First-principles data

Within SCAN+rVV10, a Sn dopant on a Si site (3-fold site) in Ni1 Rh1 Sc1 Si3 (space group C2/m) (1 of 24 replaced) (remark: doubtful: it includes the strain energy of another functional's geometry) is found to have a substitutional energy of 0.85 eV.
Within PBEsol, Ga1 Hf1 Ti1 Zn1 (space group I-4m2) is found to have a bulk modulus of 125 GPa.
Within HSE03, a Ga1 Ge1 Mn2(110) slab (space group I4mm) (t_film = 3.8 Å) is found to have a work function of 4.55 eV.
Within TM, an Ag1 Bi1 Sr1(110) slab (space group F-43m) (t_film = 5.0 Å) (remark: doubtful: it includes the strain energy of another functional's geometry) is found to have a specific surface energy of 0.69 J m-2.
Ta substituting for Nb in Nb2IrRh (space group P4/mmm) (1 in 16) was studied in PBEsol, where its average DOS within approximately ±0.4 eV of the Fermi level equals 0.808 states/eV per atom.
SrIr2O6 (space group P-31m) was studied in PBEsol, where its formation energy equals -1.33 eV atom⁻¹.
Within r2SCAN, a P dopant on an O site (site 2 of 4) in beta-Cu3V2O8 (1 of 16 replaced) (remark: not the ground state) is found to have a net spin magnetisation per cell of 3 μ_B and a maximum local spin moment of 0.547 μ_B.
Au substituting for Mo in Mo3Se4 (space group R-3) (1 in 12) was studied in r2SCAN, where its cell parameter a equals 9.811 Å, its lattice parameter c equals 11.15 Å, its avg. dopant–NN distance (9 neighbors) equals 2.748 Å and its lattice volume change on a per-atom basis equals -1.449 %.
Within PET-OMat-S (machine-learned potential), a neutral Ti interstitial in Ti3Ag3S8 (space group R-3m) (28-atom cell, from the pure elements) (remark: doubtful: the cells may differ in a second way, such as a distortion that only some of them made, so their differences needn't come from the stated change) is found to have an E_f of -2.85 eV.
Within PBEsol, a Cu dopant on a Mn site (next to 7 Al and 5 Mn) in gamma2-Mn5Al8 (space group R3m) (1 of 10 replaced) (remark: doubtful) is found to have an average DOS within approximately ±0.4 eV of the Fermi level of 0.624 states/eV per atom, a spin polarisation in the vicinity of the Fermi level of -5.91 %, a net spin magnetisation per cell of 2.765 μ_B and a maximum local spin moment of 1.300 μ_B.
Within PET-MAD-S 1.6 (machine-learned potential), the (110) surface of Bi2Pd (space group Fm-3m) (9.5 Å film) is found to have a specific surface energy of 0.45 J m-2.
Hf1 Pt2 S3 Se3 (space group P3m1) was studied in LDA, where its theoretical ε(lowest unoccupied) − ε(highest occupied) equals 0.138 eV.
Sn substituting for Sb (4-fold site) in La2IrNi4Sb3 (space group P-4m2) (16.7% Sn) was studied in PBEsol+DMFT, where its maximum dynamically screened moment of a d shell in the paramagnetic state equals 0.140 μ_B and its maximum short-time (τ = 0) d-shell moment equals 1.008 μ_B.
Within HSE06, RuNiAl12 (space group Amm2) is found to have an average DOS within approximately ±0.4 eV of the Fermi level of 0.342 states/eV per atom.
a Bi1 In3 Se6(010) slab (space group P21/m) (t_film = 8.3 Å) was studied in PBEsol, where its EA equals 4.30 eV.
Within PBEsol, an Al dopant on a Zr site (site 1 of 2) in C5 Ti2 W1 Zr2 (space group R3m) (1 of 8 replaced) is found to have an average DOS within approximately ±0.4 eV of the Fermi level of 0.244 states/eV per atom.